Simulation summary

At the HSE03 level, AlBN₂(11-20) in R3m, no. 160 (d_slab = 5.7 Å) shows a computed smallest direct gap of 3.466 eV.
At the PBE level, PtNiSi₂(010) in Pmn2₁, no. 31 (d_slab = 5.4 Å) shows a mean distance to the nearest neighbour of 2.346 Å, a distance between the film's outermost nuclei of 4.357 Å and a shortest distance between two atoms of 2.294 Å.
At the PET-OMat-S (machine-learned potential) level, MgCoF₄ in Cmmm, no. 65 (remark: without LO-TO splitting) shows a top optical phonon of 487 cm-1.
According to r2SCAN, the (010) surface of In3Al2GaN6 in Cm (14.9 Å film) has a computed band gap of 1.06 eV.